Formula  Symmetry  Case  Method  Remark  Result
SrRhRuO₆ (strontium rhodium ruthenium oxide)  P312  -  PBEsol+U  -  ion-clamped dielectric constant 18.6; ionic contribution to the dielectric constant 8.31; n 4.32; linear birefringence 2.745; reflectivity below the band gap 0.389; electronic polarisability 24.8 Å³ per formula unit
MgCd₄S₅ (magnesium cadmium sulfide)  R3m  -  r2SCAN+rVV10  -  per-axis rms displacement of Mg atoms from equilibrium at 0 K 0.061 angstrom; per-axis rms displacement of Cd atoms from equilibrium at 0 K 0.047 angstrom; per-axis rms displacement of S atoms from equilibrium at 0 K 0.054 angstrom
MgHgSi2P4  I-4  -  r²SCAN  -  average on-site force constant of Mg 106 N/m; average on-site force constant of Hg 77 N/m; average on-site force constant of Si 237 N/m; average on-site force constant of P 191 N/m
Mg₂Si₂As₃P  C2  at 600 kelvin  r²SCAN  -  median free path of the heat carriers 98 nm; median group speed of heat-conducting phonon modes 3.1 km/s; thermal-conductivity-weighted median phonon lifetime 27 ps
InSnSe₃ (indium tin selenide)  P1̄  electrons in the conduction band  r2SCAN + spin-orbit coupling  The undoped crystal's own electrons and holes change the coefficient by 10 μV/K or more up to 10²¹ per cm³ at 300 K, up to 10²¹ at 600 K and up to 10²¹ at 900 K, and the second set's often at heavier doping and lower temperature too. Those values, of which some even have their sign reversed, hang on the overlap, and on giving electrons and holes the same relaxation time. r2SCAN can close a real gap. HSE06 gives these bands no gap  S (600 K, doping 1e+18 cm⁻³) 1 μV K⁻¹; S (600 K, doping 1e+19 cm⁻³) 1 μV K⁻¹; S (600 K, doping 1e+20 cm⁻³) 2 μV K⁻¹; S (600 K, doping 1e+21 cm⁻³) 4 μV K⁻¹
intermetallic DyCu₄Al₈  I4/mmm  -  r²SCAN  -  phonon contribution to the Helmholtz free energy (T = 50 K) 40 meV/atom; phonon contribution to the Helmholtz free energy (T = 100 K) 38 meV/atom; phonon contribution to the Helmholtz free energy (T = 200 K) 24 meV/atom; phonon contribution to the Helmholtz free energy (T = 298 K) 1 meV/atom; phonon contribution to the Helmholtz free energy (T = 600 K) -113 meV/atom; phonon contribution to the Helmholtz free energy (T = 1000 K) -322 meV/atom
intermetallic TiTaAl  P6₃/mmc  -  r²SCAN  -  phonon contribution to the Helmholtz free energy (T = 50 K) 42 meV/atom; phonon contribution to the Helmholtz free energy (T = 100 K) 39 meV/atom; phonon contribution to the Helmholtz free energy (T = 200 K) 26 meV/atom; phonon contribution to the Helmholtz free energy (T = 298 K) 2 meV/atom; phonon contribution to the Helmholtz free energy (T = 600 K) -110 meV/atom; phonon contribution to the Helmholtz free energy (T = 1000 K) -318 meV/atom
HfGeS  P4/nmm  -  r²SCAN  -  average phonon frequency ⟨ω⟩ 196 cm^-1; ΘD from the first moment of the phonon DOS 376 K; largest gap in the phonon spectrum 0 cm^-1; vibrational zero-point energy 36.4 meV/atom; mass-specific isochoric heat capacity at 298 K 0.243 J g⁻¹ K⁻¹